With DFT-PBEsol, we obtain for Cs₄Mg₂Cd₂Sb₃As [Fmm2, No. 42] (at 1.5 GPa) (remark: doubtful: the gap is so narrow that the bands may be inverted) a directionally averaged hole effective mass (harmonic mean) of 0.363 m₀.
Calculations on Nb₈Ga intermetallic [I4/mmm, No. 139] with WC (remark: doubtful: it includes the strain energy of another functional's geometry) yield a formation enthalpy of -0.07 eV atom⁻¹.
Calculations on CsB₃S₅ [P1, No. 1] (+3% uniaxial strain along [100], other dimensions held) with r2SCAN+D3(BJ) yield a calculated Eg (direct) of 2.966 eV.
Calculations on La2Pd4Pt2Al [C2/m] (+3.6% uniaxial strain along [001]) with DFT-r2SCAN yield a longest Pt–X distance (X = first-shell neighbor) of 2.531 Å and an average transverse strain of -1.105 %.